DFT results

| compound | symmetry | case | method | lowest optical phonon at the zone centre (negative if imaginary) [cm⁻¹] |
|---|---|---|---|---|
| Co2NiCu3Sn6 | R-3 | under an applied pressure of 8 GPa | DFT-PBEsol | 82.17 |
| K3HF2 | P-3m1 | - | PET-MAD-S 1.6 (machine-learned potential) | 88.13 |
| NiPtAg2O4 | P2/m | - | DFT-HSE06 | 25.61 |
| Lu2N | R-3m | - | r2SCAN+D3(BJ) | 32.85 |